Calculated properties

the Ta/GaSb(110) interface was studied in r2SCAN with HSE06 band edges (remark: this method failed a lab check: a barrier's change between two contacts on one III–V crystal; this method failed a lab check: a barrier's change between two nitrides or other such compounds on Si or Ge), where its Ec − EF at the interface equals 0.33 eV and its EF − Ev at the interface equals 0.21 eV.
Within r2SCAN+rVV10 with HSE06 band edges, antimonene monolayer contacted by Ta(110) (remark: this method failed a lab check: a barrier's change between two contacts, against spectra) is found to have an Ec − EF at the interface of 0.789 eV and an EF − Ev at the interface of 0.681 eV.
the Ta₂Co/Cd₂SeTe(001) interface was studied in r2SCAN with HSE06 band edges (remark: this method failed its lab check), where its Ec − EF at the interface equals 0.19 eV and its EF − Ev at the interface equals 0.91 eV.
Within r2SCAN with HSE06 band edges, the V₃Sb/InAlP₂(110) interface (remark: this method failed its lab check) is found to have an Ec − EF at the interface of 0.84 eV and an EF − Ev at the interface of 1.39 eV.
Within r2SCAN+rVV10 with HSE06 band edges, Si₃Ge(112) [diamond structure (110)] with a Mo₂GaC(0001) overlayer (remark: this method failed a lab check: a barrier's change between two metals on one substrate) is found to have an Ec − EF at the interface of 0.28 eV and an EF − Ev at the interface of 0.54 eV.
Within r2SCAN+rVV10 with HSE06 band edges, I4/mmm WSi2(101) on F-43m ScNiSb(110) (remark: this method failed a lab check: a barrier's change between two metals on one substrate) is found to have an Ec − EF at the interface of 0.18 eV and an EF − Ev at the interface of 0.18 eV.
Within r2SCAN with HSE06 band edges, the PtSn₂/O-terminated diamond(110) interface (remark: this method failed its lab check) is found to have an Ec − EF at the interface of 4.03 eV and an EF − Ev at the interface of 1.27 eV.
MgAg on AlN(000-1) was studied in r2SCAN with HSE06 band edges (remark: this method failed its lab check), where its Ec − EF at the interface equals 2.09 eV and its EF − Ev at the interface equals 3.52 eV.